When amorphous In<sub>2</sub>O<sub>3</sub> with an O vacancy (sample mean) is calculated with DD-PBE0 + transition-state theory with r2SCAN prefactors (remark: a learned potential made the glass; not checked against measurements; some of HISS's saddles weren't converged), the log₁₀ D<sub>q</sub> (cm² s⁻¹), q = +2, at 100 °C is -17.4 and the log₁₀ D<sub>q</sub> (cm² s⁻¹), q = +2, at 200 °C is -13.9.